First-principles data

1. bilayer of WSSe (Se-W-S from the bottom) on WSSe (S-W-Se from the bottom) with its upper layer shifted 1/6 of the cell's long diagonal from AbA AbA stacking, under a vertical pressure of 4 GPa, sites lettered from the bottom, anions in capitals, AbA BcB is at 1/3: r²SCAN+rVV10 (remark: not checked against measurements) ΔE (ΔH under pressure) vs. AbA BcB stacking 106.49 meV per unit cell, vertical separation between the closest atomic planes of neighboring layers 3.265 Å, potential step (top vacuum minus bottom vacuum) -14.9 mV